| Compound | Symmetry | Case | Method | Remark | Result |
|---|---|---|---|---|---|
| Cl impurity in a Σ3(110) twist boundary of BCC Mo | - | substituting for Mo, 1.19 solute atoms per nm² | r²SCAN | - | minimum Cl-Mo internuclear distance 2.43 Å; net Bader charge of the Cl solute atom -0.81 e; change in grain boundary normal expansion with respect to the clean boundary 0.00 Å |
| amorphous indium gallium zinc oxide with an atomic ratio of In:Ga:Zn = 2:3:1 | - | In atom (neighbours O at 2.08, 2.09, 2.16 and 2.22 Å; nearest metal Ga at 2.95 Å; 2.04 Å from the defect) with the most spin in its sphere at an O vacancy (charge +1; the missing O was bonded to 3 In; nearest metals In at 2.0 Å, In at 2.1 Å, In at 2.5 Å, Zn at 3.4 Å and Ga at 3.5 Å) | LAK on r2SCAN geometries | a learned potential made the glass; this form is never the stable one in HSE06 | local s spin magnetization inside the PAW sphere 0.088 electrons; on-site p spin magnetisation within the PAW radius 0.062 electrons; d spin density integrated over the atom's PAW sphere 0.005 electrons |
| interstitial O at the Σ3 (111)[1-10] symmetric tilt grain boundary in CsCl-type RuAl | - | one solute atom per 0.62 nm² | RPBE | not checked against measurements | segregation energy of the most favorable segregation site, with respect to an interstitial site in bulk RuAl (negative for binding) -0.84 eV |
| hcp HMo | - | - | r2SCAN+rVV10//rev-vdW-DF2 | not checked against measurements | formation enthalpy -0.01 eV/atom |
| gaseous SiF(OSiH3) | - | name: fluoro(siloxo)silicon | ωB97M-V without VV10//ωB97X-D3(BJ) | not checked against measurements | mean static electronic polarisability 8.57 Å3 |
| nitrogen-on-oxygen substitutional defect in amorphous indium-gallium-zinc oxide (In:Ga:Zn molar ratio of 4:1:1) | - | at an O site originally bonded to In at 2.05 Å, In at 2.18 Å, In at 2.26 Å, In at 2.46 Å | HISS | a learned potential made the glass; not checked against measurements, and a related check on crystals missed; one site in one model | ΔE_rxn of O vacancy filling (½N₂ reference, charge 0 → -1, EF = EC, negative when favored) 0.54 eV; ΔE_rxn of O vacancy filling (½N₂ reference, charge +2 → -1, EF = EC, negative when favored) 0.81 eV |
| aqueous cleavage of the Si-Si bond of Si(OSiH3)2(SiH3)-SiH3 (a cluster model of silicon under its native oxide) by HF | - | 3 further explicit waters, etchant at 1 mol/L, an alternative to the lowest path found, associative path | ωB97M-V/C-PCM//B3LYP-D4 | this method missed its lab check | free energy of activation ΔG_act (25 °C, max. rise from reactants or any prior minimum) 103.3 kJ mol⁻¹ |
| clean W(110) surface | - | inhibitor layer of bis(dimethylamino)dimethylsilane (bound by SiMe2(NMe2)2 → SiC4H12N* + C2H6N*), 1.48 nm² cell | r2SCAN+rVV10 | this method missed its lab check on layers' densities and losses | full-layer coverage, until sites run out or further molecules gain over 1.4 eV less than the first 1.3 molecules per nm² |
| the gas-phase dissociative ionization e⁻ + SiF3(NEtMe) → SiF3 + NEtMe⁺ (rearranged) + 2 e⁻ | - | - | PBE0-D3(BJ)//ωB97X-D3(BJ) | not checked against measurements | 0 K thermochemical threshold energy 9.57 eV |
| orthorhombic Hf0.5Zr0.5O2(100) on amorphous SiO2 | - | Hf atom (bonded to 7 O at 2.03 to 2.23 Å; 6.4 Å into the orthorhombic Hf0.5Zr0.5O2 from the interface) in a stack | HSE06 ΔSCF | atoms' shifts narrowly missed their lab check; one small model of the interface; the alloy is an ordered stand-in; the frozen core made Hf's shifts 21% too large in test molecules | Hf 4f core-electron binding-energy shift ΔEb against the site-averaged value inside orthorhombic Hf₀.₅Zr₀.₅O₂ 0.04 eV |
| dissociation step *N₂ → 2 *N on the (110) facet of CoAl terminated by both Al and Co | - | - | rev-vdW-DF2 | - | N–N distance at the transition state (breaking bond) 1.81 Å; magnitude of the imaginary frequency at the transition state in the rigid-slab approximation 487 cm^-1; total net Bader charge of the adsorbed species in the TS geometry -2.22 e; ΔE_ZPE‡ for the forward reaction -0.08 eV |
| H-transfer step from adsorbed CH₃C(CH₃)OH to the Co(0001) surface, CH₃C(CH₃)OH* → CH₃C(CH₂)OH* + H* | - | - | rev-vdW-DF2 | this method missed its lab check | activation energy (Ea) relative to the adsorbed reactant state 0.42 eV |
| H₂S⁺ + O + 2e⁻ channel in electron ionization of gaseous S(O)H₂ | - | - | PBE0-D3(BJ)//ωB97X-D3(BJ) | not checked against measurements | 0 K thermochemical threshold energy 13.10 eV |
| fcc Cu(110) capped with a thin melt-quenched Si₃N₄ layer | - | layer of 51 atoms per nm², mean of 2 samples, 108 Å² surface cell | LAK + Boltzmann transport | the same calculation in r2SCAN missed its lab check; a learned potential made the layer | surface diffuseness 1 − p (0 = fully specular) 0.730; surface-scattering contribution to the resistivity–thickness product per surface, thick-film limit, averaged over current directions 9.63 μΩ cm nm; surface-scattering contribution to the resistivity–thickness product per surface, thick-film limit, current along [11̄0] 9.44 μΩ cm nm; surface-scattering contribution to the resistivity–thickness product per surface, thick-film limit, current along [001] 9.82 μΩ cm nm |
| alpha-quartz silica | - | gold in an interstitial position, charge +2, spin 1/2, about C2 symmetry | PBEsol on HSE06 geometries | - | total gold spin population 0.50 electrons; total oxygen spin population 0.50 electrons; total silicon spin population 0.00 electrons |
| InGaZnO₄ with an amorphous structure | - | Zn atom (bonded to 4 O; 2.64 Å from the defect) at an O vacancy (charge 0; the missing O was bonded to 1 Ga and 3 Zn; nearest metals Zn at 1.7 Å, Zn at 1.8 Å, Ga at 1.8 Å, Zn at 2.6 Å and In at 3.4 Å) | r²SCAN | not checked against measurements; a learned potential made the glass; with the core hole its sign may differ | initial-state ΔBE(Zn 1s) vs. the Zn mean in the defect-free film 0.51 eV; initial-state zinc 1s core-electron binding energy minus that of the same atom without the defect 0.31 eV |
| pseudomorphic Os on Al(110) | - | - | rev-vdW-DF2 | the same calculation in r2SCAN+rVV10 missed its lab check on wetting; the first layer mixes with or tears the substrate; includes a change of the substrate itself | energy per atom to add ML 1, referenced to strain-free bulk metal (negative if wetting) -0.14 eV; change in surface energy on adding the first monolayer, relative to the bulk metal -0.19 J/m^2; first-layer binding energy per atom with respect to isolated gas-phase atoms (positive if bound) 8.85 eV |
| an O vacancy in amorphous In-Ga-Zn oxide (In:Ga:Zn = 2:1:3) | - | 162-atom sample no. 4 | DD-PBE0 | a learned potential made the glass; not checked against measurements; corrected for the glass's own relaxation | E_CBM − ε(+2/0), each charge state in its own ground-state site -0.22 eV |
| SiI₄ adsorbed on Cl-terminated Si(100)-(2×1) with one Cl per dimer atom | - | coverage 0.85 per nm², intact | ωB97M-V//r2SCAN+rVV10 | not checked against measurements | ΔE_ads (negative means binding) -0.50 eV |
| 2H-aluminum nitride | - | nitrogen-site oxygen paired with a missing aluminum atom, charge -1, spin 1/2, about C1 symmetry, nucleus: Al with 4 N at 1.86 to 1.89 Å, 1.86 Å from the atom with the most spin | r2SCAN on HSE06 geometries | - | quadrupole coupling constant CQ(²⁷Al) 2.65 MHz; Voronoi spin population of the atom -0.002 electrons |
| 1,2,4-triazole adsorbed on amorphous Al2O3 with 7.2 OH per nm² | - | coverage 0.90 per nm², intact | r2SCAN+rVV10 | one small patch, and a learned potential made the glass; the surface is metastable, as it has a lower form | net Bader charge of the adsorbate -0.02 e; adsorption-induced vacuum level shift -0.29 eV |
| the gas-phase reaction TeH(vinyl) → TeH + vinyl | - | - | a collision-limit estimate on r2SCAN-D4//PBE0-D3(BJ) | not checked against measurements; spin-orbit coupling is treated only roughly | log₁₀ of the upper-bound high-pressure-limit rate coefficient in s⁻¹ at 200 °C -9.0; log₁₀ of the upper-bound high-pressure-limit rate coefficient in s⁻¹ at 300 °C -4.5; log₁₀ of the upper-bound high-pressure-limit rate coefficient in s⁻¹ at 400 °C -1.3 |
| gas-phase addition reaction of WOCl₄ with N₂H₄ giving W(NH₂NH)(OH)Cl₄ | - | - | transition-state theory with Eckart tunneling on ωB97M-V//ωB97X-D3(BJ) | not checked against measurements; may be far slower at low pressure | common logarithm of the limiting high-pressure reaction probability per collision at 100 °C -11.2; common logarithm of the limiting high-pressure reaction probability per collision at 200 °C -10.2; common logarithm of the limiting high-pressure reaction probability per collision at 300 °C -9.5; common logarithm of the limiting high-pressure reaction probability per collision at 400 °C -9.0 |
| CHC(O)CH2O adsorbed on Cu(111) | - | - | RPBE//rev-vdW-DF2 | the same calculation in rev-vdW-DF2 missed its lab check | formation energy referenced to gas-phase CH₄, H₂O and H₂ 6.84 eV |
| gaseous VMe4 | - | name: tetramethylvanadium | ωB97M-V without VV10//ωB97X-D3(BJ) | not checked against measurements | mean static electronic polarisability 14.5 Å3 |
| the gas-phase reaction HfI → Hf + I | - | - | r2SCAN-D4//PBE0-D3(BJ) | not checked against measurements; spin-orbit coupling is treated only roughly; the program warned about an electronic state | bond dissociation enthalpy (BDE) at 298 K 311.7 kJ mol⁻¹ |
| hydroxylated MgO(111), with 13.1 bridging OH per nm² | - | band of the Mg-O stretch of OH bonded to three Mg (2 modes per cell) at the reacting site after the step O-H* + MoO2Cl2 → O-MoO2Cl* + HCl, 0.9 nm² cell | rev-vdW-DF2 | not checked against measurements; the product may have lower forms; less sure, as it couples to atoms that were held | infrared band strength per cell for out-of-plane polarisation 0.9 km/mol |
| BMe3 adsorbed on bare Ge(100), with buckled dimers (p(2×2)) | - | coverage 0.78 per nm², intact | rev-vdW-DF2//r2SCAN+rVV10 | the same calculation in r2SCAN+rVV10 missed its lab check | ΔE_ads (negative means binding) -0.43 eV |
| HCOOH* → COOH* + H* on EtCp-precovered Ru(0001) (1.3 EtCp/nm²) | - | 1.59 nm² cell | harmonic transition-state theory on RPBE//rev-vdW-DF2 | any barrier to entering the layer is left out | common logarithm of the reaction probability per surface collision from the gas phase at 300 °C, layer blocking not included -8.0 |
| Σ59 (7-13)[11-2] symmetric tilt grain boundary in CsCl-type RhAl | - | - | r²SCAN | - | maximum interstitial hole radius (hole center to nearest nucleus) 2.24 Å |
| hydroxylated m-ZrO₂(1̄11) with 4.5 bridging OH/nm² | - | bis(ethylbenzene)molybdenum adsorbed, 1.33 nm² cell, gas at 10 Pa | transition-state theory on HSE06-D3(BJ)//r2SCAN+rVV10 | not checked against measurements | log10 of the equilibrium fractional coverage of the molecular (non-dissociated) precursor state at 250 °C, ignoring its reactions -1.8 |
| beta-gallium oxide | No. 12 | oxygen-site nitrogen paired with hydrogen in an interstitial position, charge +1, spin 1/2, on the O site with 3 Ga at a mean 1.87 Å, about C1 symmetry, nucleus: Ga with 5 O at 1.95 to 2.11 Å and 1 N at 1.96 Å, 1.96 Å from the atom with the most spin | DD-PBE0 on HSE06 geometries | this charge is never the stable one; the sign means little, as η is near 1 | nuclear quadrupole coupling constant (NQCC) of gallium-69 -21.6 MHz |